| crystal | space group | functional | average volume per atom [Å^3/atom] |
|---|---|---|---|
| orthorhombic Fe-Co-Ga compound Fe₃Co₃Ga₂ | Pmmm | DFT (r2SCAN) | 11.7 |
| rhombohedral Pr-Ag-Al compound PrAgAl₂ | R3̄m | DFT (r2SCAN) | 20.8 |
| monoclinic potassium nickel manganese sulfide KNiMnS₃ | P2₁/m | DFT (r2SCAN) | 21.6 |
| orthorhombic Zr₃GeAs₂ | Immm | DFT (r2SCAN) | 20.4 |
| RbKZnSn | P21/m | DFT (r2SCAN) | 37.4 |
| ScMn10Si2 | Cmcm | DFT (r2SCAN) | 14.1 |
| tetragonal ordered Sr₀.₂₅Ca₀.₇₅Zn | P4/mmm | DFT (r2SCAN) | 25.6 |
| orthorhombic copper indium zirconium telluride CuInZrTe₃ | Cmcm | r2SCAN+rVV10 | 26.9 |
| trigonal gadolinium magnesium copper arsenide GdMgCuAs₂ | P3m1 | DFT (r2SCAN) | 20.8 |
| tetragonal cesium mercury fluoride Cs₃Hg₂F₇ | I4/mmm | DFT (r2SCAN) | 21.0 |
| orthorhombic V-Fe-Ni compound VFe₂Ni₅ | Fmm2 | DFT (r2SCAN) | 11.2 |
| monoclinic TlPaOBr₄ | C2/m | r2SCAN+rVV10 | 30.2 |